First-principles data

Crystal; Space group; Functional; Result
Ru2ScSi2; Pbcm, orthorhombic; DFT-PBEsol; "ρ_calc 7.00 g/cc; D(E_F) 0.50 per eV per atom"
Lu3As2Te; Immm, orthorhombic; r²SCAN+rVV10; mean atomic volume 24.0 A^3/atom
Tc3Ti; I4/mmm, tetragonal; DFT-r2SCAN; mean atomic volume 14.5 A^3/atom
GaCaSiN3; Cc, monoclinic; DFT-HSE06; "calculated smallest direct band-gap energy E_g,dir 4.93 eV; ρ_calc 4.14 g/cc; E_hull (compound itself excluded from the hull) -11 meV/atom"
Zn3Cu2Li; P-3m1, trigonal; PBEsol, quasi-harmonic to first order; "average linear thermal expansion coefficient at room temperature (PBEsol) 20.5 ppm/K; PBEsol Grüneisen parameter γ at room temperature 2.01; PBEsol thermal pressure coefficient at room temperature 6.18 MPa/K"
PdSeS; P212121, orthorhombic; derived from perturbation theory for the dielectric response (r²SCAN); "greatest of the three principal refractive indices 4.03; mean Born effective charge Z* of palladium -0.54 e"
TiLi2N2; P-3m1, trigonal; DFT-r2SCAN; mean atomic volume 8.8 A^3/atom
RbAsCl6; R-3; DFT-HSE06; calculated smallest direct band-gap energy E_g,dir 2.46 eV